Q: What does DFT-r2SCAN give for Rh₂LiGe (space group Fm3̄m, #225) (using the LiCu₂Ge cell parameters)?
A: The intrinsic resistivity at 300 K is 3 μΩ cm.

Q: What does DFT-r2SCAN give for RbAsTe₂ (space group R3m, #160)?
A: The effective mass of electrons is 0.13 m0.

Task: estimate the DFT-PBEsol result for Zn₂Ni₂NbTi (space group P3̄m1, #164) (uniaxial [11̄00] strain of +2%, laterally clamped) (remark: without LO-TO splitting).
Answer: ω_max(Γ) 314 cm⁻¹

Task: estimate the DFT (LDA) result for GaBr₂I (space group P6₃/mmc, #194) ((112̄0)-plane biaxial strain: -0.5%) (remark: doubtful: it relaxed to a cell whose proportions differ from the given one's by over 8%).
Answer: theoretical lowest direct band-gap energy E_dir 0.610 eV

Q: What does r²SCAN+D3(BJ) give for Sb₄S₄I₃Cl (space group Cm, #8)?
A: The calculated density is 4.721 g/cm^3, the average nearest-neighbour interatomic distance is 2.781 angstrom, the cell parameter a is 26.23 angstrom, the lattice constant b is 4.008 angstrom, the unit cell dimension c is 6.928 angstrom and the β (conventional cell) is 94.92 °.

Q: What does DFT-HSE06 give for ZrHfCN (space group P6̄m2, #187)?
A: The theoretical energy band gap is 0.0 eV.

Q: What does DFT-HSE06 give for InGa2AsSb2 (space group P3m1) (-1.2% biaxial strain in the (0001) plane)?
A: The theoretical energy band gap is 0.0 eV.

Q: What does r²SCAN+rVV10 give for Al₃ZrHf₂ (space group Cmmm, #65) (using the Hf₂ZrIn₃ cell parameters)?
A: The electronic DOS in a window of about ±0.2 eV centered on the Fermi energy is 0.701 states/eV per atom.

Q: What does MS2 give for CdP₂ (space group P3̄m1, #164)?
A: The electronic DOS in a window of about ±0.2 eV centered on the Fermi energy is 0.146 states/eV per atom.

Q: What does DFT-PBEsol give for Al₃TaCo₂ (space group Cmmm, #65)?
A: The formation energy from the elements is -0.3 eV/atom.

Q: What does DFT-r2SCAN give for Mg₂PN₃ (space group Cmc2₁, #36) (-1% [001] uniaxial strain)?
A: The static k value is 9.

Q: What does r²SCAN+D3(BJ)-ATM give for WAlInO₆ (space group P3̄1c, #163) ((0001)-plane biaxial strain: +1%)?
A: The static k value is 23.

Task: estimate the HSE06+BSE result for TlKI₂ (space group R3m, #160) (using the RbTlI₂ cell parameters).
Answer: refractive index at λ = 589 nm from the Bethe–Salpeter equation 2.284

Q: What does DFT-PBEsol give for GaAgAu₂ (space group I4/mmm, #139)?
A: The average volume per atom is 17 Å³/atom.

Q: What does DFT-r2SCAN give for RhCo (space group Amm2, #38)?
A: The total magnetic moment per atom is 1.4 μB/atom.

Task: estimate the DFT-HSE06 result for Co₂CaB₂N (space group I4/mmm, #139) (remark: doubtful: the cell isn't fully relaxed).
Answer: total magnetic moment per atom 0.6 μB/atom